Relaxed structures from a DFT study of CHCHCHC adsorbed on Ir(111) precovered with 5.8 O per nm²

They can include metastable forms and reference structures, such as a clean host or a free molecule. Learned potentials proposed many of the starting structures, and made any amorphous part.

A slab (C4H3Ir96O6), relaxed in rev-vdW-DF2 with the first 64 atoms held:
109
Lattice="10.9144 0 0 -5.4572 9.4522 0 0 0 27.5" pbc="T T F"
Ir 1.364 0.788 6
Ir 4.093 0.788 6
Ir 6.822 0.788 6
Ir 9.55 0.788 6
Ir 0 3.151 6
Ir 2.729 3.151 6
Ir 5.457 3.151 6
Ir 8.186 3.151 6
Ir -1.364 5.514 6
Ir 1.364 5.514 6
Ir 4.093 5.514 6
Ir 6.822 5.514 6
Ir -2.729 7.877 6
Ir 0 7.877 6
Ir 2.729 7.877 6
Ir 5.457 7.877 6
Ir 0 0 8.228
Ir 2.729 0 8.228
Ir 5.457 0 8.228
Ir 8.186 0 8.228
Ir -1.364 2.363 8.228
Ir 1.364 2.363 8.228
Ir 4.093 2.363 8.228
Ir 6.822 2.363 8.228
Ir -2.729 4.726 8.228
Ir 0 4.726 8.228
Ir 2.729 4.726 8.228
Ir 5.457 4.726 8.228
Ir -4.093 7.089 8.228
Ir -1.364 7.089 8.228
Ir 1.364 7.089 8.228
Ir 4.093 7.089 8.228
Ir 0 1.575 10.456
Ir 2.729 1.575 10.456
Ir 5.457 1.575 10.456
Ir 8.186 1.575 10.456
Ir -1.364 3.938 10.456
Ir 1.364 3.938 10.456
Ir 4.093 3.938 10.456
Ir 6.822 3.938 10.456
Ir -2.729 6.301 10.456
Ir 0 6.301 10.456
Ir 2.729 6.301 10.456
Ir 5.457 6.301 10.456
Ir -4.093 8.665 10.456
Ir -1.364 8.665 10.456
Ir 1.364 8.665 10.456
Ir 4.093 8.665 10.456
Ir 1.364 0.788 12.684
Ir 4.093 0.788 12.684
Ir 6.822 0.788 12.684
Ir 9.55 0.788 12.684
Ir 0 3.151 12.684
Ir 2.729 3.151 12.684
Ir 5.457 3.151 12.684
Ir 8.186 3.151 12.684
Ir -1.364 5.514 12.684
Ir 1.364 5.514 12.684
Ir 4.093 5.514 12.684
Ir 6.822 5.514 12.684
Ir -2.729 7.877 12.684
Ir 0 7.877 12.684
Ir 2.729 7.877 12.684
Ir 5.457 7.877 12.684
Ir 0.013 0.001 14.874
Ir 5.455 0.015 14.896
Ir 8.166 0.009 14.935
Ir -1.362 2.362 14.863
Ir 1.361 2.366 14.926
Ir 4.096 2.373 14.93
Ir 6.831 2.369 14.941
Ir -2.73 4.729 14.862
Ir -0.015 4.732 14.928
Ir 2.732 4.719 14.867
Ir 5.466 4.709 14.902
Ir -1.36 7.077 14.911
Ir 1.385 7.087 14.894
Ir 4.098 7.086 14.945
Ir 6.814 7.09 14.904
Ir -2.711 9.446 14.89
Ir 0.006 1.592 17.111
Ir 2.709 1.661 17.121
Ir -1.358 3.943 17.129
Ir 1.313 3.891 17.122
Ir 4.093 3.919 17.123
Ir -2.724 6.297 17.096
Ir -4.086 8.682 17.135
Ir 1.358 8.672 17.116
Ir 4.113 8.672 17.107
Ir 8.155 1.524 17.207
Ir 5.445 1.595 17.198
Ir 6.81 3.922 17.189
Ir -0.068 6.272 17.183
Ir 2.754 6.335 17.194
Ir 5.475 6.393 17.202
Ir -1.346 8.656 17.16
C 2.728 0.004 18.377
O 1.357 5.447 18.42
O 4.11 5.447 18.449
O 6.868 5.568 18.449
O 9.61 0.754 18.458
O 8.239 3.162 18.451
O 0.044 7.904 18.48
C 5.282 1.615 19.207
C 2.858 1.027 19.358
H 6.192 1.885 19.757
H 1.955 1.271 19.93
C 4.138 1.431 19.919
H 4.148 1.625 20.998

A slab (C4H3Ir96O6), relaxed in rev-vdW-DF2 with the first 64 atoms held:
109
Lattice="10.9144 0 0 -5.4572 9.4522 0 0 0 27.5" pbc="T T F"
Ir 1.364 0.788 6
Ir 4.093 0.788 6
Ir 6.822 0.788 6
Ir 9.55 0.788 6
Ir 0 3.151 6
Ir 2.729 3.151 6
Ir 5.457 3.151 6
Ir 8.186 3.151 6
Ir -1.364 5.514 6
Ir 1.364 5.514 6
Ir 4.093 5.514 6
Ir 6.822 5.514 6
Ir -2.729 7.877 6
Ir 0 7.877 6
Ir 2.729 7.877 6
Ir 5.457 7.877 6
Ir 0 0 8.228
Ir 2.729 0 8.228
Ir 5.457 0 8.228
Ir 8.186 0 8.228
Ir -1.364 2.363 8.228
Ir 1.364 2.363 8.228
Ir 4.093 2.363 8.228
Ir 6.822 2.363 8.228
Ir -2.729 4.726 8.228
Ir 0 4.726 8.228
Ir 2.729 4.726 8.228
Ir 5.457 4.726 8.228
Ir -4.093 7.089 8.228
Ir -1.364 7.089 8.228
Ir 1.364 7.089 8.228
Ir 4.093 7.089 8.228
Ir 0 1.575 10.456
Ir 2.729 1.575 10.456
Ir 5.457 1.575 10.456
Ir 8.186 1.575 10.456
Ir -1.364 3.938 10.456
Ir 1.364 3.938 10.456
Ir 4.093 3.938 10.456
Ir 6.822 3.938 10.456
Ir -2.729 6.301 10.456
Ir 0 6.301 10.456
Ir 2.729 6.301 10.456
Ir 5.457 6.301 10.456
Ir -4.093 8.665 10.456
Ir -1.364 8.665 10.456
Ir 1.364 8.665 10.456
Ir 4.093 8.665 10.456
Ir 1.364 0.788 12.684
Ir 4.093 0.788 12.684
Ir 6.822 0.788 12.684
Ir 9.55 0.788 12.684
Ir 0 3.151 12.684
Ir 2.729 3.151 12.684
Ir 5.457 3.151 12.684
Ir 8.186 3.151 12.684
Ir -1.364 5.514 12.684
Ir 1.364 5.514 12.684
Ir 4.093 5.514 12.684
Ir 6.822 5.514 12.684
Ir -2.729 7.877 12.684
Ir 0 7.877 12.684
Ir 2.729 7.877 12.684
Ir 5.457 7.877 12.684
Ir 2.743 0.004 14.932
Ir 10.91 0.001 14.939
Ir 4.095 2.346 14.922
Ir 9.55 2.347 14.927
Ir 1.363 2.359 14.868
Ir 6.822 2.373 14.883
Ir 0.011 4.732 14.919
Ir 2.721 4.729 14.924
Ir 5.459 4.714 14.912
Ir 8.186 4.712 14.91
Ir -4.085 7.099 14.886
Ir -1.374 7.088 14.867
Ir 1.362 7.097 14.911
Ir 4.106 7.081 14.879
Ir 0.008 9.446 14.897
Ir 2.723 9.448 14.899
Ir 5.471 1.599 17.113
Ir 8.182 1.606 17.111
Ir 4.113 3.945 17.087
Ir -1.373 3.952 17.102
Ir -2.694 6.249 17.109
Ir -0.04 6.286 17.124
Ir 2.756 6.284 17.118
Ir 5.422 6.26 17.106
Ir -1.347 8.642 17.107
Ir 4.09 8.638 17.096
Ir -0.06 1.525 17.211
Ir 2.796 1.53 17.21
Ir 6.833 3.929 17.194
Ir 1.369 4.011 17.212
Ir -4.088 8.617 17.189
Ir 1.373 8.648 17.286
C -4.023 6.983 18.38
O 1.374 0.755 18.475
O 6.83 0.92 18.477
O -0.066 3.181 18.454
O 2.814 3.183 18.453
O -0.107 7.801 18.486
O 2.85 7.799 18.487
C 6.711 4.01 19.201
C 6.046 6.405 19.365
H 6.91 3.072 19.735
C 6.286 5.085 19.918
H 5.406 7.09 19.932
H 6.076 4.962 20.987

A slab (C4H3Ir96O6), relaxed in rev-vdW-DF2 with the first 64 atoms held:
109
Lattice="10.9144 0 0 -5.4572 9.4522 0 0 0 27.5" pbc="T T F"
Ir 1.364 0.788 6
Ir 4.093 0.788 6
Ir 6.822 0.788 6
Ir 9.55 0.788 6
Ir 0 3.151 6
Ir 2.729 3.151 6
Ir 5.457 3.151 6
Ir 8.186 3.151 6
Ir -1.364 5.514 6
Ir 1.364 5.514 6
Ir 4.093 5.514 6
Ir 6.822 5.514 6
Ir -2.729 7.877 6
Ir 0 7.877 6
Ir 2.729 7.877 6
Ir 5.457 7.877 6
Ir 0 0 8.228
Ir 2.729 0 8.228
Ir 5.457 0 8.228
Ir 8.186 0 8.228
Ir -1.364 2.363 8.228
Ir 1.364 2.363 8.228
Ir 4.093 2.363 8.228
Ir 6.822 2.363 8.228
Ir -2.729 4.726 8.228
Ir 0 4.726 8.228
Ir 2.729 4.726 8.228
Ir 5.457 4.726 8.228
Ir -4.093 7.089 8.228
Ir -1.364 7.089 8.228
Ir 1.364 7.089 8.228
Ir 4.093 7.089 8.228
Ir 0 1.575 10.456
Ir 2.729 1.575 10.456
Ir 5.457 1.575 10.456
Ir 8.186 1.575 10.456
Ir -1.364 3.938 10.456
Ir 1.364 3.938 10.456
Ir 4.093 3.938 10.456
Ir 6.822 3.938 10.456
Ir -2.729 6.301 10.456
Ir 0 6.301 10.456
Ir 2.729 6.301 10.456
Ir 5.457 6.301 10.456
Ir -4.093 8.665 10.456
Ir -1.364 8.665 10.456
Ir 1.364 8.665 10.456
Ir 4.093 8.665 10.456
Ir 1.364 0.788 12.684
Ir 4.093 0.788 12.684
Ir 6.822 0.788 12.684
Ir 9.55 0.788 12.684
Ir 0 3.151 12.684
Ir 2.729 3.151 12.684
Ir 5.457 3.151 12.684
Ir 8.186 3.151 12.684
Ir -1.364 5.514 12.684
Ir 1.364 5.514 12.684
Ir 4.093 5.514 12.684
Ir 6.822 5.514 12.684
Ir -2.729 7.877 12.684
Ir 0 7.877 12.684
Ir 2.729 7.877 12.684
Ir 5.457 7.877 12.684
Ir 2.732 0.02 14.888
Ir 5.455 0.002 14.897
Ir 8.184 0.012 14.909
Ir -1.36 2.362 14.863
Ir 1.355 2.364 14.92
Ir 4.107 2.363 14.935
Ir 6.832 2.364 14.938
Ir -0.001 4.702 14.925
Ir 2.733 4.718 14.867
Ir 5.456 4.697 14.935
Ir 8.183 4.722 14.864
Ir -1.355 7.074 14.918
Ir 1.382 7.084 14.902
Ir 4.101 7.077 14.941
Ir 6.819 7.085 14.906
Ir -5.443 9.45 14.867
Ir -0.012 1.546 17.101
Ir -1.347 3.918 17.132
Ir -2.675 6.283 17.099
Ir -0.035 6.279 17.106
Ir -1.296 8.591 17.108
Ir -4.073 8.652 17.135
Ir 1.362 8.663 17.067
Ir 4.122 8.662 17.103
Ir 5.476 1.537 17.202
Ir 8.169 1.516 17.2
Ir 2.732 1.56 17.161
Ir 1.29 3.874 17.211
Ir 4.103 3.896 17.203
Ir 6.812 3.898 17.195
Ir 2.725 6.367 17.198
Ir 5.483 6.39 17.176
O 4.127 5.54 18.441
O 1.298 5.557 18.442
O 6.889 5.562 18.429
C -2.718 9.421 18.379
O 9.603 0.727 18.464
O 2.707 3.109 18.493
O 8.244 3.15 18.46
C 5.435 1.336 19.203
C -1.771 9.008 19.357
H 6.137 1.972 19.758
C 4.696 0.438 19.914
H -2.019 8.101 19.921
H 4.885 0.331 20.989

A slab (C4H3Ir96O6), relaxed in rev-vdW-DF2 with the first 64 atoms held:
109
Lattice="10.9144 0 0 -5.4572 9.4522 0 0 0 27.5" pbc="T T F"
Ir 1.364 0.788 6
Ir 4.093 0.788 6
Ir 6.822 0.788 6
Ir 9.55 0.788 6
Ir 0 3.151 6
Ir 2.729 3.151 6
Ir 5.457 3.151 6
Ir 8.186 3.151 6
Ir -1.364 5.514 6
Ir 1.364 5.514 6
Ir 4.093 5.514 6
Ir 6.822 5.514 6
Ir -2.729 7.877 6
Ir 0 7.877 6
Ir 2.729 7.877 6
Ir 5.457 7.877 6
Ir 0 0 8.228
Ir 2.729 0 8.228
Ir 5.457 0 8.228
Ir 8.186 0 8.228
Ir -1.364 2.363 8.228
Ir 1.364 2.363 8.228
Ir 4.093 2.363 8.228
Ir 6.822 2.363 8.228
Ir -2.729 4.726 8.228
Ir 0 4.726 8.228
Ir 2.729 4.726 8.228
Ir 5.457 4.726 8.228
Ir -4.093 7.089 8.228
Ir -1.364 7.089 8.228
Ir 1.364 7.089 8.228
Ir 4.093 7.089 8.228
Ir 0 1.575 10.456
Ir 2.729 1.575 10.456
Ir 5.457 1.575 10.456
Ir 8.186 1.575 10.456
Ir -1.364 3.938 10.456
Ir 1.364 3.938 10.456
Ir 4.093 3.938 10.456
Ir 6.822 3.938 10.456
Ir -2.729 6.301 10.456
Ir 0 6.301 10.456
Ir 2.729 6.301 10.456
Ir 5.457 6.301 10.456
Ir -4.093 8.665 10.456
Ir -1.364 8.665 10.456
Ir 1.364 8.665 10.456
Ir 4.093 8.665 10.456
Ir 1.364 0.788 12.684
Ir 4.093 0.788 12.684
Ir 6.822 0.788 12.684
Ir 9.55 0.788 12.684
Ir 0 3.151 12.684
Ir 2.729 3.151 12.684
Ir 5.457 3.151 12.684
Ir 8.186 3.151 12.684
Ir -1.364 5.514 12.684
Ir 1.364 5.514 12.684
Ir 4.093 5.514 12.684
Ir 6.822 5.514 12.684
Ir -2.729 7.877 12.684
Ir 0 7.877 12.684
Ir 2.729 7.877 12.684
Ir 5.457 7.877 12.684
Ir 0.005 0.001 14.871
Ir 5.462 0.003 14.868
Ir 1.369 2.343 14.939
Ir -1.358 2.366 14.869
Ir 4.093 2.361 14.879
Ir 6.826 2.36 14.943
Ir -2.726 4.727 14.868
Ir -0.015 4.74 14.881
Ir 2.722 4.727 14.898
Ir 5.459 4.726 14.925
Ir -4.089 7.093 14.869
Ir -1.366 7.096 14.935
Ir 1.379 7.079 14.884
Ir 4.096 7.08 14.943
Ir -2.72 9.438 14.915
Ir 2.732 9.442 14.928
Ir -0.014 1.563 17.125
Ir 5.47 1.56 17.129
Ir 1.308 3.934 17.131
Ir 4.123 3.942 17.145
Ir -1.3 3.968 17.13
Ir 0.004 6.225 17.116
Ir -2.709 6.299 17.128
Ir 1.37 8.621 17.114
Ir -4.071 8.667 17.134
Ir 8.125 1.506 17.189
Ir 6.791 3.902 17.179
Ir 2.727 6.263 17.219
Ir 5.443 6.256 17.167
Ir -1.432 8.622 17.195
Ir 4.037 8.626 17.181
Ir 2.654 1.556 17.259
C 2.608 3.209 18.412
O 8.261 3.165 18.397
O 6.869 5.515 18.446
O 0.045 7.808 18.418
O 5.485 7.888 18.417
O 4.15 0.8 18.461
O 9.57 0.793 18.45
C 2.787 6.151 19.217
C 3.47 3.762 19.391
H 2.55 7.075 19.759
C 3.246 5.084 19.935
H 4.095 3.064 19.961
H 3.48 5.218 20.998
